When a Cu–N defect pair (Cu$_\text{i}$–N$_\text{O}$) in α-Al$_{2}$O$_{3}$ (defect charge +3, electron spin 3/2, point symmetry ~C1) is calculated with r²SCAN on HSE06 geometries, the summed spin population Σρ(Al) is 0.02 electrons, the summed spin population Σρ(Cu) is 0.91 electrons, the summed spin population Σρ(N) is 1.01 electrons and the summed spin population Σρ(O) is 1.07 electrons.
When an Y–Ti defect pair (Y$_\text{Al}$–Ti$_\text{Al}$) in AlN (0 charge state, S = 1/2, symmetry close to Cs) is calculated with DD-PBE0 on HSE06 geometries, the summed spin population Σρ(Al) is 0.05 electrons, the summed spin population Σρ(N) is 0.10 electrons, the summed spin population Σρ(Ti) is 0.82 electrons and the summed spin population Σρ(Y) is 0.02 electrons.